| compound | case | method | remark | result |
|---|---|---|---|---|
| bare β-Ga2O3(010) | ordered monolayer of the carboxylic acid C19H38O2 (R-COOH → RCOO* + H*, R = octadecyl, H* on a surface anion), 1.46 molecules per nm², 1 per cell | r2SCAN+rVV10 on rev-vdW-DF2 geometries | not checked against measurements; the uncoated surface has a lower, rebuilt form | reaction energy per molecule (from the uncoated surface and the gas, negative if favourable) -4.79 eV |
| Ru(dmpd)2 adsorbed on Ru(10-15) precovered with 5.9 O per nm² | 1.69 nm² cell, dmpd: 2,4-dimethylpentadienyl | r2SCAN+rVV10//rev-vdW-DF2 | the same calculation in rev-vdW-DF2 missed its lab check on clean surfaces; the layer rearranges into a higher form than its reference, and a lower one may exist; an adsorbed state may be short-lived; the search may have missed a lower arrangement of the layer; it binds differently on the clean surface | change in adsorption energy from the clean surface (positive if weaker) 1.95 eV |